1. gaseous InI3, the monomer of In2I6, from the crystal with space group P21/c, 2 formula units per primitive cell, hypothetical packing copied from the Ga analogue: rev-vdW-DF2 dipole moment μ 0.01 D, harmonic wavenumber of the lowest-frequency vibrational mode 43 cm^-1
2. hydroxylated monoclinic HfO2(-111) with 2.3 terminal and 2.3 bridging OH/nm², reaction O-H* + SiMe3(NMe2) → O-SiMe3* + HNMe2 (first ligand exchange), 1.31 nm² slab cell: r²SCAN+rVV10 (remark: other bonds change too) Bader charge on the reacting O atom in the transition state -1.35 e, Bader charge on the reacting H atom in the transition state 0.48 e, Bader charge on the reacting Si atom in the transition state 2.98 e, Bader charge on the reacting N atom in the transition state -1.32 e
3. beta-Si3N4 [P63/m], Hf on Si's site, net spin 0 μB at charge 0 and 1 μB at charge -1: HSE06 + one-dimensional multiphonon theory (remark: near or past the s-wave limit, so it only shows fast capture; such values missed their lab check badly, and real capture can be far faster) electron trapping cross-section at 300 K, direct multiphonon mechanism, trap charge 0 before capture 4.5e-14 cm², electron trapping cross-section at 150 K, direct multiphonon mechanism, trap charge 0 before capture 6e-14 cm², electron trapping cross-section at 450 K, direct multiphonon mechanism, trap charge 0 before capture 3.8e-14 cm², nonradiative electron capture coefficient at 300 K, direct multiphonon emission, for a center initially in charge state 0 6.2e-07 cm³/s, thermal activation energy of σn near 300 K, electron capture at q = 0 -0.01 eV
4. sulfur incorporated at one Si lattice site 2.5 Å beneath the Si-terminated (112) surface of WSi2 (tetragonal): BEEF-vdW on rescaled rev-vdW-DF2 geometries (remark: the same calculation in rev-vdW-DF2 missed its lab check on pure metals) E_f(S_Si) referenced to H2S(g) − H2(g) and solid Si 1.19 eV, segregation energy ΔE_seg referenced to a like site 4.4 Å beneath the surface (negative values favour this site) -0.08 eV
5. amorphous WO3 with an OH density of 4.1 nm⁻², as a model of native W oxide, reaction O-H* + MoO2Cl2 → O-MoO2Cl* + HCl at a full inhibitor layer of bis(dimethylamino)dimethylsilane (bound by SiMe2(NMe2)2 + 2 H* → SiC4H13N* + C2H7N; 2.0 per nm²), less one molecule per cell,, lateral cell area: 1.46 nm²: rev-vdW-DF2//r²SCAN+rVV10 (remark: not checked against measurements; one patch of a glass that a learned potential made) E(adsorbed products) − E(separated reactants) -0.95 eV, energy of the separated products relative to the separated reactants -0.40 eV
6. Cl-terminated Si(100)-(2×1) (one Cl per dimer atom), one impact of a neutral 25 eV H atom, incident along the normal, on a line that passes 1.91 Å from Si 1.2 Å below the top and 0.14 Å from Si 2.5 Å below the top, slab at 0 K, at the moment of the greatest force on the projectile: PBEsol on r²SCAN geometries (remark: not checked against measurements; the pseudopotentials make the closest collision's repulsion too low; one trajectory, not a mean) PE vs. resting slab + distant projectile 22.91 eV
7. body-centered cubic wolfram: r²SCAN with spin–orbit coupling (remark: not checked against measurements) ρ₀λ figure of merit in the constant-mean-free-path approximation 10.3 ×10⁻¹⁶ Ω m²
8. bare wurtzite ZnO(10-10), reaction WF6 → WF5* + F* (dissociative adsorption), 1.34 nm² cell: HSE06-D3(BJ)//r²SCAN+rVV10 (remark: not checked against measurements) adsorption energy before reaction, E(adsorbed) − E(separated) -2.06 eV, E_rxn (product vs. separated reactants) -1.92 eV
9. O-covered TiN(111) (1 ML O in the sites the next N layer would occupy), 1/3 of the O carrying H, reaction O-H* + MoO2Cl2 → O-MoO2Cl* + HCl at a full inhibitor layer of trimethoxy(propyl)silane (bound by Si(nPr)(OMe)3 + H* → SiC5H13O2* + CH4O; 1.8 per nm²), lateral cell area: 1.62 nm²: r²SCAN+rVV10 (remark: not checked against measurements; from a constrained structure, not a true saddle; other bonds change too; the products lie above the transition state) ETS relative to the separated reactants -0.59 eV, shift of the transition-state energy by the inhibitor, inhibited less uninhibited surface, each at its best site -0.26 eV
10. LaRh3Si2 [No. 74], r2SCAN-relaxed structure, c < a < b: LAK average carrier speed at the Fermi level 5.70 ×10⁵ m/s
11. the gas-phase ion-pair formation e⁻ + SiH(NMe2) → SiH⁺ + NMe2⁻ + e⁻: B2GP-PLYP-D3(BJ)//ωB97X-D3(BJ) (remark: not checked against measurements) 0 K thermochemical threshold energy 11.47 eV
12. initially bare Ni(110), after adsorbing 8.8 H per nm², 0.68 nm² cell: r²SCAN+rVV10 (remark: from a provisional projection; its electronic state is in doubt) ⟨ICOHP⟩ of intact Ni–Ni back bonds, before modification, surface Ni sites taking up 1 added H -1.08 eV, ICOHP_avg,after of retained Ni–Ni back bonds for surface Ni coordinated by 1 added H -1.00 eV